Computed values

At the HSE06 ΔSCF on r2SCAN+rVV10 geometries level, a Cl atom (in ClOS; bonded to S, and to Hf of the surface) of reacted SOCl2 (split into ClOS (on Hf and O) and Cl (on Hf)) on clean m-HfO₂(1̄11) (at a coverage of 0.76/nm²) (remark: not checked against measurements; other products may be lower) shows a Cl 2p3/2 XPS chemical shift referenced to the Cl atom bonded to S in the free SOCl₂ molecule of -2.25 eV.